Q: What does r²SCAN give for V5Ni (P2/m) (+0.5% biaxial strain in the (001) plane)?
A: The softest optical mode frequency at q = 0 (negative if unstable) is 142.5 cm^-1.

Task: estimate the HLE17 result for YScNb2O8 (No. 82).
Answer: effective mass of electrons 4.83 mₑ

Q: What does LDA give for InGaSe2Te (No. 8)?
A: The computed band-gap energy is 0.00 eV.

Q: What does HSE06+BSE give for MgLa2TiO6 (No. 12) (remark: doubtful)?
A: The electron–hole binding energy of the lowest direct excitonic state is 0.766 eV, the lowest bright exciton energy is 4.517 eV and the RI at 589 nm (incl. excitons) is 2.273.

Task: estimate the LDA (VWN) result for ordered W0.5Mo0.5Ru (No. 47).
Answer: electronic DOS in a window of about ±0.2 eV centered on the Fermi energy 1.059 states/eV per atom and average electron speed at the Fermi level 4.888 10⁵ m/s

Q: What does r²SCAN give for La3NiAg2 (No. 123) (lattice parameters set to Y3NiAg2 values) (remark: without LO-TO splitting)?
A: The highest-frequency Γ mode without LO–TO splitting is 142 cm^-1.

Q: What does r²SCAN give for InGa5BAs7 (R3m)?
A: The softest optical mode frequency at q = 0 (negative if unstable) is 34.57 cm^-1.

Q: What does GFN1-xTB (tight binding) give for ordered Ge0.25Si0.75 (No. 115) (uniaxial strain ε = +1.6% along [100])?
A: The E_strain is 1.995 meV/atom and the uniaxial stress (tension positive) is 1.756 GPa.

Task: estimate the HISS result for PdNiSi2 (No. 123).
Answer: electronic DOS in a window of about ±0.2 eV centered on the Fermi energy 0.251 states/eV per atom and average electron speed at the Fermi level 8.130 10⁵ m/s

Task: estimate the GGA-PBEsol result for BaLi4As2 (R-3m).
Answer: computed band-gap energy 0.59 eV

Task: estimate the r²SCAN result for MoRuSi (I4mm).
Answer: basal-plane resistivity scaling figure of merit (ρ_0λ) 8.612 10⁻¹⁶ Ω m² and ρ_0 × λ (∥ c) 18.26 10⁻¹⁶ Ω m²

Q: What does HSE give for MoPt3 (No. 139) (remark: without LO-TO splitting)?
A: The highest-frequency Γ mode without LO–TO splitting is 188 cm^-1.

Q: What does r²SCAN give for CsVOBrCl3 (No. 1)?
A: The volume is 29.1 Å3/atom.

Task: estimate the GGA-PBEsol result for In2CuO4 (No. 139) (remark: without LO-TO splitting).
Answer: highest-frequency Γ mode without LO–TO splitting 749 cm^-1

Q: What does SCAN+rVV10 give for AgCu3 (No. 47) (remark: doubtful: it includes the strain energy of another functional's geometry)?
A: The formation energy is 0.08 eV per atom.

Task: estimate the r²SCAN result for NiCu (No. 12).
Answer: electronic DOS in a window of about ±0.4 eV centered on the Fermi energy 1.072 states/eV per atom and ω_max(Γ) of the simulation cell 293.6 cm^-1